Computed values

Q: What does r²SCAN+rVV10 give for the Nb-In-Sn compound Nb2InSn3 [Fdd2, orthorhombic] (remark: doubtful: it includes the strain energy of another functional's geometry)?
A: The formation energy is -0.12 eV/atom.

Q: What does PBEsol give for RuCo2Pt4Ni [P2/m]?
A: The formation energy is -0.03 eV/atom.

Task: estimate the PET-OMat-S (machine-learned potential) result for the Mo-Ni-Cu compound MoNi3Cu4 [P-4m2, tetragonal].
Answer: formation energy 0.14 eV/atom

Q: What does PBEsol give for the U-Fe-Al compound U2Fe3Al [P63/mmc, hexagonal] (remark: doubtful)?
A: The formation energy is -0.19 eV/atom.

Task: estimate the r²SCAN+D3(BJ) result for CIF3 [Cmc21, orthorhombic].
Answer: formation energy -1.37 eV/atom

Q: What does MS2 give for TaSiC2 [Pmm2, orthorhombic]?
A: The formation energy is 0.52 eV/atom.

Task: estimate the LDA result for the Ir-Ag-Co-Cu compound IrAgCoCu [P3m1, trigonal].
Answer: formation energy 0.19 eV/atom

Q: What does HSE06+D3(BJ) give for ZrTaSnS6 [Cm] (remark: doubtful: it includes the strain energy of another functional's geometry)?
A: The formation energy is -1.16 eV/atom.

Task: estimate the MACE-MPA-0+D3(BJ) (machine-learned potential) result for Cu2Bi2O2SSe [P4mm].
Answer: formation energy -0.83 eV/atom

Task: estimate the r²SCAN result for Cs2SnBrCl3I2 [Cm, monoclinic].
Answer: formation energy -1.54 eV/atom

Task: estimate the r²SCAN+rVV10 result for ordered ZrS0.5Se1.5 [Pm, monoclinic].
Answer: formation energy -1.65 eV/atom

Task: estimate the HSE06 result for CaPbHgO2Cl2 [Cm, monoclinic].
Answer: formation energy -1.57 eV/atom